Ba4SnSb [I41/amd], (1 1 0) surface plane; r2SCAN; electron work function 2.44 eV